DFT results

a-In–Ga–Zn–O with cation ratio In:Ga:Zn = 5:1:3, In atom (neighbours O at 2.06, 2.15, 2.18 and 2.26 Å; H at 1.94 Å; nearest metal Ga at 2.95 Å; 1.94 Å from the defect) at an O vacancy holding two H (charge 0; as two H on metals; the missing O was bonded to 2 In and 1 Zn; nearest metals In at 2.1 Å, In at 2.1 Å, Zn at 2.2 Å, In at 3.2 Å and Zn at 3.2 Å) by HSE06 ΔSCF on r²SCAN geometries (remark: not checked against measurements; a learned potential made the glass) -> core-level In 3d binding-energy shift (relative to its element's mean in the defect-free film) 0.64 eV
a-HfO2 on a-In2O3, In atom (bonded to 4 O at 2.00 to 2.09 Å; 3.4 Å into the amorphous In2O3 from the interface) in a stack by r²SCAN ΔSCF on HSE06 geometries (remark: atoms' shifts narrowly missed their lab check; one small model of the interface) -> core-level In 3d binding-energy shift (relative to the mean line inside the amorphous In2O3) 0.18 eV